Calculated properties

* Si(111), with one H on each top Si atom, band of the symmetric C-H stretch of CH3 bonded to N (3 modes per cell) at the reacting site after the step Si-H* + Hf(NEtMe)4 → Si-Hf(NEtMe)3* + HNEtMe, 1.2 nm² cell: DFT (PBEsol) (remark: the product may have lower forms) intensity-weighted average harmonic wavenumber 2855 cm-1
* alpha-quartz SiO2 in P3221, C on Si's site next to N on O's site, charge -1, C1 symmetry, local vibrational mode: the 3rd highest of 4, in a phonon gap: r2SCAN meta-GGA (remark: its lab check passed, but had no case like this; the structure may be metastable in r2SCAN) ν$_{harm}$ 978 cm-1, harmonic LVM frequency (defect nitrogen as ¹⁵N instead of ¹⁴N) 976 cm-1, harmonic wavenumber ν̃ with the defect's carbon-12 atom replaced by carbon-13 974 cm-1
* zincblende SiGe, interstitial B atom, an ordered alloy, charge -1, Cs symmetry, local vibrational mode: the 2nd highest of 5 found about its light atoms: PBEsol at r2SCAN's lattice (remark: the defect has a further local mode, which wasn't calculated; may depend on the cell's size and k-points) ν$_{harm}$ 649 cm-1
* β-Si$_{3}$N$_{4}$(0001) with 6.0 NH$_{2}$/nm² and 6.0 NH/nm², band of the Si-N stretch of NH2 bonded to Si (mixed with the motion of the slab's own bonds; one mode per cell) at the reacting site after the step N-MoF5* + NH3 → N-MoF4(NH2)* + HF (earlier: MoF6 binds at N-H and loses F as HF; one surface proton had also moved), cell covering 1.5 square nanometres: rev-vdW-DF2 (remark: such values missed their lab check in r2SCAN+rVV10; the product may have lower forms; less sure, as it couples to atoms that were held) ν̃_harm 821 cm-1
* hydroxylated ($\bar{1}$11)-oriented monoclinic HfO$_{2}$ surface with 2.3 × 10¹⁴ terminal and 2.3 × 10¹⁴ bridging OH per cm², band of the bend of OH bonded to two Hf (the highest in wavenumber of 3 such; one mode per cell) at the reacting site after the step OH* + EtSH → SEt* + H2O, cell covering 1.3 square nanometres: DFT (PBEsol) (remark: such values missed their lab check in r2SCAN+rVV10; the product may have lower forms) ν̃_harm 1104 cm-1
* gaseous InFBr⁻, singlet, anion of: bromofluoroindium: ωB97X-D3(BJ) vibrational wavenumber in the harmonic approximation (mode 1 out of 3, lowest first) 104 cm-1, vibrational wavenumber in the harmonic approximation (mode 2 out of 3, lowest first) 168 cm-1, vibrational wavenumber in the harmonic approximation (mode 3 out of 3, lowest first) 437 cm-1
* cubic diamond (carbon), lattice vacancy next to an interstitial H atom, charge -1, C3v symmetry, local vibrational mode: the 2nd highest of 2, a bend or wag of H across its bond to C, 2-fold degenerate: RPBE at r2SCAN's lattice ν$_{harm}$ 1359 cm-1
* B4 zinc monoxide, Cu substituting for Zn next to an interstitial H atom, charge 0, Cs symmetry, local vibrational mode: the 3rd highest of 4, a bend or wag of H across its bond to O: RPBE at r2SCAN's lattice ν$_{harm}$ 782 cm-1
* wurtzite aluminium nitride, missing N atom next to an interstitial H atom, charge 0, Cs symmetry, local vibrational mode: the highest of 3, an asymmetric Al-H-Al stretch: HSE06 at r2SCAN's lattice (remark: rough, as the stretch pulls hard on its neighbours) ν$_{harm}$ 2179 cm-1
* α-gallium mononitride, Si substituting for N, charge -1, C3v symmetry, local vibrational mode: the highest of 2, 2-fold degenerate, in a phonon gap: r2SCAN meta-GGA (remark: its lab check passed, but had no case like this) ν$_{harm}$ 517 cm-1, harmonic frequency from the reduced set of displacements used to compare functionals 520 cm-1, ω$_{harm}$ (defect ²⁸Si → ³⁰Si) 506 cm-1
* bixbyite In2O3 in Ia-3, C on O's site, charge +2, C1 symmetry, local vibrational mode: the 3rd highest of 3: HSE06 at r2SCAN's lattice (remark: its lab check passed, but had no case like this) ν$_{harm}$ 859 cm-1
* zinc-blende AlAs in F-43m, O on As's site next to interstitial H, charge 0, Cs symmetry, local vibrational mode: the 6th highest of 10 found about its light atoms, mostly of atoms other than the defect's H and O, in a phonon gap: r2SCAN meta-GGA (remark: its lab check passed, but had no case like this; further local modes may be missing) ν$_{harm}$ 302 cm-1
* zircon-type hafnium(IV) silicate, missing O atom next to an interstitial H atom, charge -3, C1 symmetry, local vibrational mode: the highest of 2, mainly a stretch of Hf-H: RPBE at r2SCAN's lattice ν$_{harm}$ 1644 cm-1
* corundum (aluminum(III) oxide), Zr substituting for Al next to an interstitial H atom, charge -2, C3 symmetry, local vibrational mode: the highest of 2, an asymmetric Al-H-Zr stretch: PBEsol at r2SCAN's lattice (remark: rough, as the stretch pulls hard on its neighbours) ν$_{harm}$ 2352 cm-1
* 4H-carborundum in #186, C-on-Si antisite defect next to Sc substituting for Si, 4H polytype, charge 0, Cs symmetry, local vibrational mode: the 3rd highest of 4, mostly of atoms other than the defect's C, in a phonon gap: HSE06 at r2SCAN's lattice (remark: its lab check passed, but had no case like this) ν$_{harm}$ 682 cm-1
* HfZrO$_{4}$ (hafnium zirconate) in #7, interstitial H atom next to an O interstitial, polar orthorhombic phase, Hf and Zr in alternate (001) planes, charge +1, at a 3-fold site of O, C1 symmetry, local vibrational mode: the 3rd highest of 4, a bend or wag of H across its bond to O: r2SCAN meta-GGA ν$_{harm}$ 948 cm-1, harmonic frequency ω with an O atom 0.97 Å away from the defect's H labeled as ¹⁸O instead of ¹⁶O 945 cm-1